Calculations on carbon replacing arsenic ($\mathrm{C_{As}}$) (site 1 of 4) in GaAl$_5$As$_6$ (Pmm2) (1/12 substitution) with RPBE (remark: doubtful: it includes the strain energy of another functional's geometry) yield a substitution energy E$_{sub}$ of 2.45 eV.

Calculations on gallium replacing zinc ($\mathrm{Ga_{Zn}}$) (site 3 of 3) in Mg$_2$CdZn$_3$O$_6$ (Cm) (Ga doping level: 16.7%) with DFT (PBEsol) yield an a of 12.09 Å, a b of 3.301 Å, a c of 7.828 Å, a ⟨d⟩ from the doped site to its 4 NNs of 1.892 Å and a relative change in volume per atom of 0.702 %.